formula & symmetry & theory & shear modulus [GPa] & Young's modulus [GPa] \\
\hline
Nb5MoC6 & Cmcm & DFT (r2SCAN) & 199 & 494 \\
scandium tungsten nitride Sc₃W₈N₁₆ & R3̄m & DFT (r2SCAN) & 197 & 489 \\
molybdenum gallium germanide MoGaGe & P3₂12 & DFT (r2SCAN) & 120 & 293 \\
HfZr2S & P42/n & DFT (r2SCAN) & 58 & 151 \\
α-Cu(NO₃)₂ & - & r2SCAN+U & 12 & 28 \\
Sc2B3C & Pmma & DFT (r2SCAN) & 221 & 494 \\
sodium magnesium hydride NaMgH₃ & P6₃/mmc & r2SCAN+rVV10 & 19 & 48 \\
Li₆MgCd₃Sb₂O₁₂ & P2 & DFT (r2SCAN) & 56 & 143 \\
Pr-Ir-Cu compound Pr₂IrCu & P2₁/m & DFT-PBEsol & 25 & 66 \\
OsAs2Se & P21/c & DFT (r2SCAN) & 89 & 215 \\
zirconium telluride ZrTe₃ & P2₁/m & r2SCAN+D4 & 17 & 43 \\
GeSeS & P42/nmc & r2SCAN+D4 & 10 & 26 \\
cobalt nickel beryllium silicide Co₂NiBeSi₄ & R3̄m & DFT (r2SCAN) & 98 & 251 \\
Tm-Mg compound TmMg₂ & P6₃/mmc & DFT (r2SCAN) & 29 & 72 \\
La3Pd2Ga & Cmcm & DFT (r2SCAN) & 20 & 55 \\
Mg₂Al₆B₂C₅ & R3̄c & DFT (r2SCAN) & 115 & 276 \\
hafnium titanium silicide Hf₂TiSi₂ & P4/mbm & DFT (r2SCAN) & 107 & 260 \\
CuGa₂Si₄O₁₂ & C2 & r2SCAN+U+rVV10 & 29 & 76 \\
gold titanium nitride Au₃Ti₆N₄ & P3m1 & DFT (r2SCAN) & 75 & 199 \\
Ba₅BeB₂N₆ & P4/mmm & r2SCAN+rVV10 & 33 & 85 \\
lanthanum tin oxide La₂SnO & Pnma & DFT (r2SCAN) & 22 & 57 \\
YbPtAuIn & F-43m & DFT-PBEsol & 26 & 72 \\
manganese iron silicide Mn₂Fe₇Si₃ & P3m1 & DFT (r2SCAN) & 79 & 204 \\
calcium cobalt iron oxide Ca₂CoFeO₅ & Ima2 & DFT (r2SCAN) & 60 & 157 \\